DFT results

PBEsol on r2SCAN+rVV10 geometries run on Pt(111)/wz-Al0.67Sc0.33N(0001)/Pt(111) heterostructure under short-circuit conditions, 8 cation planes thick, ordered alloy with zigzag chains of the rarer cation, fcc Pt strained to fit the film, single domain, with 1/3 F added for each outermost cation at its top interface, polarized toward the top interface (remark: not checked against measurements; includes any change in the interface's reconstruction) finished: energy change from the stoichiometric interface (relative to F2 at 0 K, uncorrected) = -2.63 eV per F added
RPBE on r2SCAN+rVV10 geometries run on TiN/Al0.67Sc0.33N/TiN stack in short circuit ((0001)-oriented wurtzite film, Ti-terminated (111) electrodes), 8 cation planes thick, ordered alloy with zigzag chains of the rarer cation, rock-salt TiN strained to fit the film, single domain, with 1/3 F added for each outermost cation at its top interface, polarized toward the top interface (remark: not checked against measurements; the electrode is strained by up to 5.6%; includes any change in the interface's reconstruction) finished: energy change from the stoichiometric interface (relative to F2 at 0 K, uncorrected) = -3.68 eV per F added